Computed values

* Fe6BAs2 [P-62m, hexagonal]: DFT (r2SCAN) (remark: the magnetic order is undecided) largest atomic moment 2.64 μB, magnetisation 1.58 T, size of the spin polarisation at Fermi level 29 %, lead of parallel spins over the best other order 4 meV per magnetic atom
* (011)-oriented Rb32ThTi7O32 surface [P1, triclinic]: DFT (r2SCAN) (remark: perhaps lowered by a distortion) surface energy 0.4 J/m²
* Li2CoN [P6/mmm, hexagonal]: DFT (r2SCAN) largest atomic moment 1.44 μB, magnetisation 0.00 T, size of the spin polarisation at Fermi level 0.00 %, lead of parallel spins over the best other order -394 meV per magnetic atom
* AgCuI2 [I-42d, tetragonal]: DFT (r2SCAN) formation energy -0.2 eV per atom
* La2N2S [C2/c, monoclinic]: DFT (r2SCAN) electronic permittivity by r2SCAN 8.39
* CdSb2O6 [P321]: r²SCAN+rVV10 bulk modulus 162 GPa
* NaSr6O6F [R-3]: DFT (r2SCAN) binding energy of a hydrogen-like donor 41.56 meV, orbital radius of a hydrogen-like donor 12.2 Å, static permittivity that screens a point charge 14.1
* SrCa2AlO4F [I4/mcm]: DFT (r2SCAN) density 4.07 g/cm³, energy above competing phases 4 meV/atom, cohesive energy 5.85 eV/atom
* (10-14)-oriented Cu4Hf3O8 surface [R-3m, rhombohedral]: DFT (r2SCAN) (remark: may be polar) surface energy 1.1 J/m²
* CeY11Co35GaB24 [Amm2, orthorhombic]: DFT (r2SCAN) (remark: the magnetic order is undecided) magnetic moment 0.0 μB per atom
* BiTaMo2O11 [R3, rhombohedral]: r²SCAN+rVV10 volume 15 Å³ per atom
* Bi6Zn2Te4Se2S5 [P-3m1]: r²SCAN+rVV10 bulk modulus 34 GPa
* LiCaMg4Cr4Si5O20(AsO4) [C2, monoclinic]: r²SCAN+U computed band gap 3.5 eV
* CaTh4(AsO4)6 [C2, monoclinic]: DFT (r2SCAN) bulk modulus 119 GPa
* MnSc2O4 [Cmcm, orthorhombic]: r²SCAN+U largest atomic moment 4.20 μB, magnetisation 0.00 T, lead of parallel spins over the best other order -22 meV per magnetic atom
* Si12B4C15 [I-43m]: hybrid DFT (HSE06) magnetic moment 0.0 μB per atom
* Tm2Te3 [Fddd], interstitial H: r²SCAN, against HSE06's band edges (remark: 4f levels left out) defect's donor level, below the conduction-band bottom 0.59 eV, defect's acceptor level, above the valence-band top 0.62 eV, defect's deepest level, from the nearer band edge 0.59 eV
* Sm2TiO5 [Pnma, orthorhombic]: hybrid DFT (HSE06) electronic permittivity 3.89, lowest optical vibration at Γ 74 cm⁻¹, highest vibration at Γ, with the longitudinal shift 896 cm⁻¹
* CdGaSbS [R3m, rhombohedral]: r²SCAN+rVV10 volume 27 Å³ per atom
* Be2SiS4 [I-4, tetragonal]: r²SCAN+rVV10 formation energy -1.0 eV per atom
* AgSbS2 [Pnma], Pd on Ag's site: r²SCAN+rVV10, against HSE06's band edges defect's donor level, below the conduction-band bottom 1.07 eV, defect's acceptor level, above the valence-band top 0.76 eV, defect's deepest level, from the nearer band edge 0.44 eV, peak energy of the acceptor's emission 0.51 eV, defect's classical barrier to capture 0.26 eV
* InTaS2 [P-6m2], (0001) surface: r²SCAN+rVV10 surface energy 0.3 J/m²
* NaAlGe [P4/nmm]: DFT (r2SCAN) shear modulus 26 GPa, Young's modulus 66 GPa
* CsLiO [Cmce, orthorhombic]: r²SCAN+rVV10 magnetic moment 0.0 μB per atom